Simulation summary

Within HSE06//r2SCAN+rVV10, a rearranged form of bare β-Ga2O3(010), after adsorbing 7.3 HF per nm² (1.37 nm² cell) (remark: a rebuilt layer, which a real surface needn't reach) is found to have a shift of the vacuum level from the unmodified surface (against the potential deep in the slab) of 0.23 eV.